## hydroxylated monoclinic HfO2(-111), with 2.3 terminal OH and 2.3 bridging OH per nm², bis(ethylcyclopentadienyl)ruthenium adsorbed, 1.31 nm² cell
r²SCAN+rVV10 results
closest C···Hf contact, C of the molecule to Hf of the surface: 2.87 Å
Bader net charge of the adsorbate: 0.04 e

## non-crystalline SiO₂ with 4.1 surface OH groups per square nanometer, reaction C6H6O3P* + H* → PhPO3H2 at a full inhibitor layer of phenylphosphonic acid (bound by PhPO3H2 + OH* → PC6H6O3* + H2O; 3.4 per nm²), cell footprint 1.45 nm²
rev-vdW-DF2//r²SCAN+rVV10 results
remark: r2SCAN+rVV10 missed its lab check on layers' densities and losses; one patch of a glass that a learned potential made; the slab has a lower form
heat of reaction at the DFT energy level (ΔE), to adsorbed products: 2.01 eV
reaction energy after desorption of the gaseous product: 3.27 eV
E_des of the gaseous product: 1.26 eV